Computed values

Compound	Symmetry	Theory	ε_elec from r2SCAN
wurtzite-derived orthorhombic zinc tin nitride	Pna2₁	r2SCAN meta-GGA	7.52